1. magnesium at the (001) twist boundary (Σ5) of fcc iridium, on Ir sites, solute coverage 1.35 atoms/nm²: PBEsol + SOC + Landauer transport (remark: the same calculation in r2SCAN missed its lab check on pure metals' clean boundaries; may not be converged) specific resistance added to the clean boundary's 0.084 fΩ m², specific resistance 0.696 fΩ m², mean electron reflection probability 57.2 %, Landauer conductance per area 0.8224 ×10¹⁵ S/m²
2. Zn at the Σ9 (221)[1-10] symmetric tilt grain boundary in fcc Rh, substituting for Rh, 1.15 solute atoms per nm²: LAK + Landauer transport (remark: the same calculation in r2SCAN missed its lab check on pure metals' clean boundaries; may not be converged) specific resistance added to the clean boundary's 0.048 fΩ m², specific resistance 0.444 fΩ m², mean electron reflection probability 50.2 %, Landauer conductance per area 1.131 ×10¹⁵ S/m²
3. Ru-decorated Σ9 (114)[1-10] symmetric tilt grain boundary in fcc Cu, on Cu sites, solute coverage 0.92 atoms/nm²: LAK + Landauer transport (remark: the same calculation in r2SCAN missed its lab check on pure metals' clean boundaries; a lower structure may exist; may not be converged) specific resistance added to the clean boundary's 0.129 fΩ m², specific resistance 0.251 fΩ m², mean electron reflection probability 22.1 %, Landauer conductance per area 0.8800 ×10¹⁵ S/m²
4. Sn substituting for Ni at the Σ9 (221)[1-10] symmetric tilt grain boundary in CsCl-type NiAl, 4.06 solute atoms per nm²: LAK + Landauer transport (remark: the same calculation in r2SCAN missed its lab check on pure metals' clean boundaries; a lower structure may exist; may not be converged) specific resistance added to the clean boundary's 0.22 fΩ m², specific resistance 1.40 fΩ m², mean electron reflection probability 59.7 %, Landauer conductance per area 0.4264 ×10¹⁵ S/m²
5. Ta substituting for Al at the Σ5 (310)[001] symmetric tilt grain boundary in θ-CuAl2, number of solute atoms per unit GB area = 2.2 nm⁻²: PBEsol + Landauer transport (remark: the same calculation in r2SCAN missed its lab check on pure metals' clean boundaries; may include another fault beside the boundary; may not be converged) specific resistance added to the clean boundary's 0.423 fΩ m², specific resistance 0.870 fΩ m², mean electron reflection probability 45.4 %, Landauer conductance per area 0.5218 ×10¹⁵ S/m²
6. O-doped Σ17(530)[001] symmetric tilt grain boundary in bcc W, interstitial solute, 3.42×10¹⁴ atoms/cm²: PBEsol + SOC + Landauer transport (remark: the same calculation in r2SCAN missed its lab check on pure metals' clean boundaries; the solute changed the boundary's structure; the functionals differ widely on the added resistance; may not be converged) specific resistance added to the clean boundary's -0.080 fΩ m², specific resistance 1.55 fΩ m², mean electron reflection probability 54.7 %, Landauer conductance per area 0.3540 ×10¹⁵ S/m²